DFT results

Cl-terminated Si(100)-(2×1) (one Cl per dimer atom), one impact of a neutral 50 eV Ar atom, incident along the normal, on a line that passes 0.51 Å from Cl 1.9 Å above the top and 0.27 Å from Si at the top, slab at 0 K, at the moment of the greatest force on the projectile
functional: PBEsol on r2SCAN geometries
remark: not checked against measurements; one trajectory, not a mean
system potential energy measured from that of the unperturbed target and the free projectile: 21.72 eV